{"compound": "2H-MoS2", "space_group": "P6_3/mmc", "system": "Mn-for-Mo substitution", "method": "r2SCAN+rVV10 with HSE06 band edges", "remark": "less sure for a partly filled d or f shell; this method missed its lab check", "charge-state transition level (0/1-) referenced to the VBM [eV]": 0.85, "charge-state transition level (0/1-) under the CBM [eV]": 0.63}
{"compound": "tetragonal HfO2", "system": "W at an interstitial site", "method": "DD-RSH-CAM", "remark": "a lower state may be missing; spin-orbit coupling matters here, and is left out; less sure for a partly filled d or f shell; this method missed its lab check", "charge-state transition level (4+/2+) referenced to the VBM [eV]": 3.78, "charge-state transition level (4+/2+) under the CBM [eV]": 3.54}
{"compound": "rutile MgF2", "system": "W-for-Mg substitution", "method": "r2SCAN with HSE06 band edges", "remark": "spin-orbit coupling matters here, and is left out; less sure for a partly filled d or f shell; a charge may not be stable; the host's gap may be too narrow", "charge-state transition level (0/2-) referenced to the VBM [eV]": 9.17, "charge-state transition level (0/2-) under the CBM [eV]": 0.30}
{"compound": "2H-WSe2", "system": "Br-for-Se substitution", "method": "DD-RSH-CAM", "remark": "not converged with the cell's size; this method missed its lab check", "charge-state transition level (1+/0) referenced to the VBM [eV]": 1.23, "charge-state transition level (1+/0) under the CBM [eV]": 0.28}
{"compound": "zinc-blende GaP", "space_group": "F-43m", "system": "F on P's site", "method": "HSE", "charge-state transition level (2+/0) referenced to the VBM [eV]": 0.80, "charge-state transition level (2+/0) under the CBM [eV]": 1.46}
{"compound": "monoclinic InGaZnO4", "space_group": "P2/m", "system": "Se-for-O substitution, with its cations ordered, on the O site with 2 Ga + 2 Zn neighbours at a mean 2.03 Å, net spin 1 μB at charge +1 and 0 μB at charge 0, in a metastable form at charge 0", "method": "HSE", "remark": "one charge is never the lowest (negative U)", "charge-state transition level (1+/0) referenced to the VBM [eV]": 1.23, "charge-state transition level (1+/0) under the CBM [eV]": 1.79}
{"compound": "free-standing 2H-MoTe2 monolayer containing Ta_Mo beside V_Te", "method": "rev-vdW-DF2", "remark": "such values missed their lab check", "charge-state transition level (1-/2-) referenced to the VBM [eV]": 1.76, "charge-state transition level (1-/2-) under the CBM [eV]": -0.65, "(-1/-2) transition level referenced to vacuum [eV]": -3.32}
{"compound": "FeSi-type RuSi", "space_group": "P2_13", "system": "Zn at an interstitial site", "method": "r2SCAN with HSE06 band edges", "remark": "an unsure finite-size correction; a lower state may be missing; spin-orbit coupling matters here, and is left out; this method missed its lab check", "charge-state transition level (2+/1+) referenced to the VBM [eV]": 0.42, "charge-state transition level (2+/1+) under the CBM [eV]": 0.33}
{"compound": "wurtzite AlN", "space_group": "P63mc", "system": "Re on Al's site", "method": "G0W0 from r2SCAN + r2SCAN relaxation energies", "remark": "spin-orbit coupling matters here, and is left out; less sure for a partly filled d or f shell; the host's gap may be too narrow; not converged with the cell's size; not checked against measurements", "charge-state transition level (1+/0) referenced to the VBM [eV]": 3.61}
{"compound": "ferroelectric LiNbO3", "system": "Mg-for-Nb substitution", "method": "HSE", "remark": "the host's gap is unsure", "charge-state transition level (2+/1+) referenced to the VBM [eV]": 1.18, "charge-state transition level (2+/1+) under the CBM [eV]": 4.05, "charge-state transition level (1+/3-) referenced to the VBM [eV]": 1.88, "charge-state transition level (1+/3-) under the CBM [eV]": 3.35}
{"compound": "α-quartz SiO2", "space_group": "P3221", "system": "interstitial C, net spin 0 μB at charge +2 and 1 μB at charge +1", "method": "HISS", "remark": "the same atoms are lower as another defect; one charge is never the lowest (negative U); this method missed its lab check", "charge-state transition level (2+/1+) referenced to the VBM [eV]": 3.70, "charge-state transition level (2+/1+) under the CBM [eV]": 5.28}
{"compound": "free-standing puckered SnS ML with Sn at one S site", "method": "dielectric-dependent range-separated hybrid r2SCAN", "remark": "the same atoms are lower as another defect; an unsure charge correction; such values missed their lab check", "charge-state transition level (2+/1+) referenced to the VBM [eV]": 0.92, "charge-state transition level (2+/1+) under the CBM [eV]": 2.16, "(+2/+1) transition level referenced to vacuum [eV]": -4.75}
{"compound": "O_B defect in a freestanding h-BN monolayer", "method": "rev-vdW-DF2", "remark": "the same atoms are lower as another defect; such values missed their lab check", "charge-state transition level (1+/0) referenced to the VBM [eV]": -0.29, "(+1/0) transition level referenced to vacuum [eV]": -6.26, "charge-state transition level (0/1-) referenced to the VBM [eV]": 2.67, "(0/-1) transition level referenced to vacuum [eV]": -3.31}
{"compound": "cubic SrTiO3", "space_group": "Pm-3m", "system": "Mo-for-Ti substitution", "method": "DD-RSH-CAM", "remark": "less sure for a partly filled d or f shell; a charge may not be stable", "charge-state transition level (1+/0) referenced to the VBM [eV]": 3.04, "charge-state transition level (1+/0) under the CBM [eV]": 1.23}
{"compound": "corundum (Al2O3)", "system": "Fe-for-Al substitution, net spin 4 μB at charge +1 and 5 μB at charge 0, in a metastable form at charge +1", "method": "r²SCAN", "remark": "this method missed its lab check", "charge-state transition level (1+/0) referenced to the VBM [eV]": 0.92, "charge-state transition level (1+/0) under the CBM [eV]": 6.23}
{"compound": "GaAs", "system": "vanadium-for-Ga substitution, net spin 2 μB at charge 0 and 3 μB at charge -1", "method": "r²SCAN", "remark": "one charge would lose its carrier to a band; this method missed its lab check", "charge-state transition level (0/1-) referenced to the VBM [eV]": 1.10, "charge-state transition level (0/1-) under the CBM [eV]": -0.14}
{"compound": "Te on Ga's site in free-standing monolayer GaTe", "method": "dielectric-dependent range-separated hybrid r2SCAN", "remark": "such values missed their lab check", "charge-state transition level (1+/0) referenced to the VBM [eV]": 0.71, "charge-state transition level (1+/0) under the CBM [eV]": 2.13, "(+1/0) transition level referenced to vacuum [eV]": -5.38, "charge-state transition level (0/1-) referenced to the VBM [eV]": 1.46, "charge-state transition level (0/1-) under the CBM [eV]": 1.38, "(0/-1) transition level referenced to vacuum [eV]": -4.63}
{"compound": "zinc-blende GeSi", "system": "Er-for-Ge substitution", "method": "DD-RSH-CAM", "remark": "not converged with the cell's size; a charge may not be stable; this method missed its lab check; 4f levels left out", "charge-state transition level (1+/0) referenced to the VBM [eV]": 0.12, "charge-state transition level (1+/0) under the CBM [eV]": 0.88, "charge-state transition level (0/1-) referenced to the VBM [eV]": 0.23, "charge-state transition level (0/1-) under the CBM [eV]": 0.77}
{"compound": "3C-SiC", "space_group": "F-43m", "system": "Be-for-C substitution", "method": "DD-RSH-CAM", "remark": "a charge may not be stable", "charge-state transition level (1+/0) referenced to the VBM [eV]": 1.38, "charge-state transition level (1+/0) under the CBM [eV]": 1.07}
{"compound": "α-Si3N4", "space_group": "P31c", "system": "interstitial Fe", "method": "HSE", "remark": "a lower state may be missing; less sure for a partly filled d or f shell; a charge may not be stable; the carriers may be the host's own; the host's gap may be too narrow; this method missed its lab check", "charge-state transition level (3-/4-) referenced to the VBM [eV]": 5.87, "charge-state transition level (3-/4-) under the CBM [eV]": 0.26}
{"compound": "CuAu-ordered GaAlAs2", "space_group": "P-4m2", "system": "Ir on Al's site, an ordered alloy", "method": "G0W0 from r2SCAN + r2SCAN relaxation energies", "remark": "spin-orbit coupling matters here, and is left out; less sure for a partly filled d or f shell; a lower state may be missing; a doubtful quasiparticle; not converged with the cell's size; not checked against measurements", "charge-state transition level (1+/0) referenced to the VBM [eV]": 0.84}
{"compound": "Mg_Si in free-standing monolayer MoSi2N4", "method": "HSE", "remark": "an unsure charge correction; such values missed their lab check", "charge-state transition level (1-/2-) referenced to the VBM [eV]": 1.28, "charge-state transition level (1-/2-) under the CBM [eV]": 1.00, "(-1/-2) transition level referenced to vacuum [eV]": -4.51}
{"compound": "rutile (TiO2)", "system": "Mo at an interstitial site", "method": "DD-RSH-CAM", "remark": "a lower state may be missing; the guest may have taken a host atom's site; less sure for a partly filled d or f shell; an unsure finite-size correction; this method missed its lab check", "charge-state transition level (6+/5+) referenced to the VBM [eV]": 2.50, "charge-state transition level (6+/5+) under the CBM [eV]": 1.58}
{"compound": "ZnO", "system": "Au at an interstitial site", "method": "r2SCAN with HSE06 band edges + a hydrogenic model with r2SCAN's band mass", "remark": "a lower state may be missing; spin-orbit coupling matters here, and is left out; less sure for a partly filled d or f shell; the host's gap may be too narrow", "charge-state transition level (1+/0) referenced to the VBM [eV]": 2.51, "charge-state transition level (1+/0) under the CBM [eV]": 0.03}